We ran TASK on a near-interface V_Ga at Al2O3/In0.5Ga0.5As(110) (d = 9.1 Å from interface 2 into In0.5Ga0.5As, bottom (110) face of In0.5Ga0.5As facing Al2O3, 4-fold As coordination) (remark: one site in one model; one charge is only metastable; the defect moves or rebonds away from this site; the same calculation in HSE06 missed its lab check) and found that its +3/+2 CTL relative to the In0.5Ga0.5As VBM is -0.15 eV, its +3/+1 CTL relative to the In0.5Ga0.5As VBM is -0.55 eV and its +2/+1 CTL relative to the In0.5Ga0.5As VBM is -0.96 eV.